We ran DFT-PBEsol on PbO (lead(II) oxide) (Fm-3m) and found that its Hill shear modulus is 39.06 GPa, its isotropic Young's modulus in the Voigt–Reuss–Hill (VRH) scheme is 103.8 GPa, its elastic constant C11 is 180.2 GPa, its elastic constant C12 is 60.71 GPa, its elastic constant C44 is 29.20 GPa and its Hill-averaged Poisson ratio is 0.328.
We ran GW (G0W0@r2SCAN) on In7P4As3 (R3m) and found that its theoretical E_g^dir is 0.699 eV.
When CaMg6Lu (P-6m2) is calculated with DFT-r2SCAN, the elastic constant C33 is 83.87 GPa, the elastic constant C44 is 23.39 GPa, the Hill-averaged Poisson ratio is 0.311, the longitudinal sound speed in the polycrystalline material is 4.479 km s⁻¹, the polycrystalline shear wave velocity is 2.347 km s⁻¹ and the Debye temperature from elastic constants is 266.1 K.
When SrCuSe2 (Cmcm) (on the lattice of SrCuS2) is calculated with DFT-HSE06, the theoretical bandgap energy is 0.0 eV.
When WMnFeGa (P4_222) is calculated with N12, the E_f is -0.2 eV/atom.
When Cu4PbSiS4Se2 (Cm) ((001) plane strained biaxially by -3.6%, remaining dimensions unchanged) is calculated with r2SCAN+SOC, the theoretical bandgap energy is 0.0 eV.
When BaBiPO6 (P312) is calculated with mBJ, the m_e* is 0.73 m_0.
When NbOBrI2 (C2/m) (pressurized to 4 GPa) is calculated with r2SCAN+D3(BJ), the V/N is 26 Å³ per atom.
When Li2Lu2Pd2SnSi (R3m) is calculated with DFT-HSE06, the m_e* is 0.35 m_0.
We ran DFT-PBEsol on BiAlB2O6 (C2) and found that its V/N is 14 Å³ per atom.
We ran DFT (LDA) on IrNO2F6 (Cmmm) (remark: doubtful: it includes the strain energy of another functional's geometry) and found that its E_f is -1.3 eV/atom.
When NpFe2Si2 (I4/mmm) ((001)-plane biaxial strain: +3%) is calculated with SCAN+rVV10 (remark: doubtful), the near-Fermi-level density of states (DOS, window half-width ≈ 0.2 eV) is 1.035 states/eV per atom, the spin polarization ratio near the Fermi energy is -39.32 % and the maximum local spin moment is 3.397 Bohr magnetons.